| formula | symmetry | system | measured | method | calculated smallest valence-to-conduction band gap at the same k-point [eV] |
|---|---|---|---|---|---|
| ordered Ga0.5Al0.5N | Pmmn, orthorhombic | at 2 GPa | - | HSEsol | 3.810 |
| GaNbO4 | P21212 | - | - | HSE06 hybrid DFT | 3.866 |
| Sn3SeS5 | P3m1 | - | - | HSE06+D3(BJ) | 2.155 |
| Nb2Cu4TlKS8 | Pm, monoclinic | +1% biaxial strain in the (100) plane | - | r2SCAN meta-GGA | 1.769 |
| ordered Ge0.5Si0.5O2 | I-4, tetragonal | on the lattice of SnSiO4 | - | HSE12 | 6.747 |
| KNaO | P4/nmm | - | - | DFT (PBEsol) | 2.425 |
| CdSr2Sb2 | Cmc2_1, orthorhombic | on the lattice of Sr2MgSb2 | - | DD-r2SCANH | 1.424 |
| NbTl3S4 | I-43m, cubic | - | optical gap = 2.5 eV (optical transmittance edge) | HSE06 hybrid DFT | 3.277 |